First-principles data

As2Cu2Li2Sr (R-3m) by r2SCAN meta-GGA → average Bader charge of Li 0.86 e, average Bader charge of Sr 1.42 e, average Bader charge of Cu -0.14 e, average Bader charge of As -1.43 e
HoNaO8SeW (I-4) by r2SCAN meta-GGA → in-plane (ab) hole effective mass 4.7 m0, m*_h,∥c 19 m0
GdMn2O5 (Pbam) by r2SCAN+U shifted to the HSE06 gap → index of refraction along a at a wavelength of 589 nm 2.26, refractive index at 589 nm for light polarized along b 2.41, refractive index n in the crystallographic c direction at λ = 589 nm 2.44
AgCoS2 (R-3m) by r2SCAN shifted to the HSE06 gap → calculated absorption onset energy minus bandgap 1.21 eV, direct-transition absorption onset at α = 10 × 10⁴ cm⁻¹ 2.57 eV, 589 nm absorption coefficient due to k-conserving transitions 0.00 per μm, limiting efficiency of a 0.5-micrometre-thick solar cell based on the direct absorption spectrum 5.4 %
B2Rh5ZnZr2 (P4/mbm) by r2SCAN meta-GGA → principal EFG component V_zz at the Zr site -4.20 ×10²¹ V/m², quadrupole asymmetry parameter for zirconium 0.01, Zr quadrupolar coupling constant C_Q (absolute value) 17.9 MHz, highest Zr NQR frequency 5.36 MHz, principal EFG component V_zz at the Zn site 1.68 ×10²¹ V/m², quadrupole asymmetry parameter for zinc 0.00
KPt4Ge4 (I422) by r2SCAN meta-GGA → density of states at the Fermi energy 0.14 per eV per atom
C15H12Br2O3 (P-1) by r2SCAN+rVV10 → density-of-states mass of conduction electrons 15 m0, CB effective density of states at room temperature 1.4e+21 per cm³, energy separation to the next conduction band 0.07 eV, hole effective mass 8.0 m0, hole DOS effective mass 6.9 m0, effective density of states in the valence band at room temperature 4.5e+20 per cm³
C13H21NO2 (P-1) by r2SCAN+rVV10 → shear elastic modulus 5.9 GPa, Young's modulus E 15.3 GPa, ν 0.29, calculated density 1.24 g/cm^3, incompressibility K 11.0 GPa, universal anisotropy index (5G_V/G_R + K_V/K_R − 6) 2.8